Simulation summary

compound, functional, remark, work of separation [J/m²]
film of orthorhombic HfSi₂ (010) on trigonal GeO₂ (101̄1), r2SCAN+rVV10, this method failed a lab check: work of separation, 2.16